Computed values

compound	space group	functional	result
AgAl<sub>2</sub>Cl<sub>7</sub>	Cc	r2SCAN+rVV10	mass density 2.65 g/cm3; decomposition energy ΔE<sub>d</sub> (compound minus competing phases) 32 meV atom⁻¹; energy of cohesion 3.57 eV atom⁻¹
BaPaTiTaO<sub>6</sub>	P4/mmm	DFT-r2SCAN	V/N 15.0 A^3/atom
EuTa<sub>2</sub>NbO<sub>6</sub>	Immm	DFT-r2SCAN	site magnetic moment (max.) 6.60 μB; magnetic polarization J 0.65 T; modulus of the electron spin polarization P(E<sub>F</sub>) 33 %; ferromagnetic stabilization energy relative to the lowest competing magnetic order 13 meV per magnetic atom
PrPt<sub>2</sub>B	P6<sub>2</sub>22	DFT-PBE	V/N 17.6 A^3/atom
ordered Na<sub>2.5</sub>Li<sub>0.5</sub>Sb	P-6m2	DFT-r2SCAN	E<sub>f</sub> -0.60 eV atom⁻¹
Mn<sub>3</sub>Rh<sub>4</sub>Sb	I4/mmm	DFT-r2SCAN	V/N 14.7 A^3/atom
Mg(HSO<sub>4</sub>)<sub>2</sub>·2H<sub>2</sub>O	P-1	DD-r2SCANH	energy by which the lowest direct gap exceeds the band gap with the DD-r2SCANH functional 0.00 eV
lithium hexatitanate	C2/m	DFT-r2SCAN	E<sub>f</sub> -3.17 eV atom⁻¹
V<sub>5</sub>Fe<sub>8</sub>Al<sub>3</sub>	Pm-3m	DFT-r2SCAN	E<sub>f</sub> -0.18 eV atom⁻¹
ZrOsSe	F-43m	DFT-HSE06	theoretical energy band gap 0.00 eV
TlNi<sub>2</sub>Se<sub>3</sub>	P-3m1	DFT-PBE	E<sub>f</sub> -0.34 eV atom⁻¹
LaYCoAlO6	P21	r2SCAN+U	net magnetization 0.00 Bohr magnetons per atom
ordered Sn<sub>0.5</sub>Ge<sub>0.5</sub>S	Pmc2<sub>1</sub>	optB86b-vdW	theoretical isolated monolayer bandgap 1.68 eV
EuPtSn	Pnma	DFT-r2SCAN	mass density 11.05 g/cm3; DOS at E<sub>F</sub> 0.78 per eV per atom
Rb<sub>2</sub>LiYF<sub>6</sub>	Fm-3m	DFT-r2SCAN	V/N 15.5 A^3/atom
Li<sub>2</sub>MnF<sub>4</sub>	Cmmm	DFT-PBE	mass density 2.94 g/cm3; decomposition energy ΔE<sub>d</sub> (compound minus competing phases) 23 meV atom⁻¹; energy of cohesion 4.34 eV atom⁻¹